HfPd2Cu, (100) film, about 8 Å thick ({110} on the underlying tetragonal axes), with Li for the outermost Cu by vdW-DF3-opt2 → work function 4.2 eV
monoclinic Co2PdAu6 (C2/m) by HSE06 → density of states within about 0.4 eV of the Fermi level 0.260 states/eV per atom, spin polarisation near the Fermi level -7.78 %, largest spin moment on one atom 2.107 μB
tetragonal In4NPAs2 (P-42m), S substitutional on As (S_As), 1 in 8 by LDA → density of states within about 0.4 eV of the Fermi level 0.099 states/eV per atom
tetragonal LaPd9In2 (P4/mmm) by r²SCAN → lattice constant a 4.098 Å, lattice constant c 12.05 Å
tetragonal Pd4NiAl5 (P4/mmm), (110) face, 4.2 Å film by r2SCAN+rVV10 → surface energy 1.7 J/m²
monoclinic NiCu3 (C2/m), neutral He interstitial (He_i), 32-atom cell, Cu-rich by PET-OMat-S (machine-learned potential) → defect formation energy 10.1 eV
tetragonal Ti4SiBi2 (I4/mcm), (101) face, 8.9 Å film by HSEsol (remark: doubtful: it includes the strain energy of another functional's geometry) → surface energy 1.6 J/m²
Ti4AlN3 (P63/mmc), Ga substituting for Al, 25% Ga by HSEsol → calculated gap between filled and empty levels 0.000 eV
orthorhombic HfP2S6 (Fdd2), Ge substitutional on P (Ge_P), 1 in 8 by HSE06 → calculated widest gap near the Fermi level 2.976 eV, calculated gap between filled and empty levels 0.000 eV
orthorhombic CuTa2O6 (copper(II) tantalate) (Imm2), (100) face, 11.3 Å film by PBEsol → surface energy 1.0 J/m²
orthorhombic BaInAgSSe2 (Cmcm) by HSE06 → mean electron mass 0.15 electron masses
monoclinic Si (silicon) (P2_1/m), (100) face, 14.2 Å film, hydrogen-capped by r²SCAN (remark: doubtful: the cell isn't fully relaxed) → ionization potential 5.1 eV
Fe13Ge3 (Pm-3m), Ag substituting for Fe (site 2 of 4), 1 in 26 by OFR2 → density of states within about 0.4 eV of the Fermi level 0.884 states/eV per atom, spin polarisation near the Fermi level -40.69 %, net spin moment of the cell 57.08 μB, largest spin moment on one atom 2.606 μB
cubic DyTl3 (Pm-3m), Zn substitutional on Tl (Zn_Tl), 1 in 24 by PBEsol (remark: doubtful) → density of states within about 0.4 eV of the Fermi level 1.488 states/eV per atom, net spin moment of the cell 36.76 μB
L21 TiMn2Al, (110) face, 4.2 Å film by LDA (remark: doubtful) → net moment 1.1 μB per atom
trigonal NaLiReI6 (P312) by rVV10 (remark: not the ground state) → volume 35 Å³ per atom
Ti6C5F (C2/m), N substituting for C (site 2 of 3), 1 in 20 by LDA → density of states within about 0.4 eV of the Fermi level 0.333 states/eV per atom
Mg3SSe2 (Immm), (100) surface, 9.5 Å film by HISS → electron affinity 3.4 eV
Zr2TaSnSe8, neutral antisite Ta on the Zr sublattice (Ta_Zr) (site 1 of 2) in a sheet, 36-atom cell by MS-B86bl → density of states within about 0.4 eV of the Fermi level 0.221 states/eV per atom
wurtzite silicon carbide by optB88-vdW → median energy of the optical transitions 7.395 eV
monoclinic InGa2Al3P6 (C2), (100) face, 11.7 Å film by PET-OMAD-S (machine-learned potential) → surface energy 0.9 J/m²
orthorhombic MgO (magnesium oxide) (Ibam), As substitutional on O (As_O) (site 2 of 3), 1 in 24 by HSE06 (remark: doubtful) → calculated widest gap near the Fermi level 1.545 eV [experiment: undoped MgO (rock salt, Fm-3m): band gap = 7.7 eV]
TaW3Mo4 (Pmmm) by HISS → density of states within about 0.4 eV of the Fermi level 0.334 states/eV per atom
tetragonal NiAg2Cu4 (I4mm), (100) face, 4.1 Å film by r2SCAN+rVV10 (remark: doubtful) → density of states within about 0.2 eV of the Fermi level 0.408 states/eV per atom, spin polarisation near the Fermi level -14.69 %
triclinic Pb2Bi2AsPO10 (P1) by MACE-MPA-0 (machine-learned potential) → transverse speed of sound in a polycrystal 1.812 km/s, elastic Debye temperature 234.4 K
Sc2Ga3AlN6 (Cmmm) by sX-LDA → calculated band gap 1.4 eV
hexagonal VIr3 (P6_3/mmc), (0001) face, 8.6 Å film by MS-B86bl → density of states within about 0.2 eV of the Fermi level 0.832 states/eV per atom
rhombohedral BaLa2Pt (R-3m), (11-20) face, 4.2 Å film by HSE06 → calculated band gap 0.0 eV
tetragonal CoPt3Ni2Cu2Al8 (I4mm) by r²SCAN → calculated band gap 0.0 eV
tetragonal ZrPdIn2 (P4/mmm), (110) face, 9.1 Å film by rev-vdW-DF2 → density of states within about 0.2 eV of the Fermi level 0.640 states/eV per atom
orthorhombic Ni2AlGe3 (C222_1) by SevenNet-l3i5 (machine-learned potential) → bulk modulus 121 GPa
Mn2PtNi9 (Cmmm), neutral Ni vacancy (site 3 of 4), 24-atom cell, from the pure elements by r²SCAN → defect formation energy 1.7 eV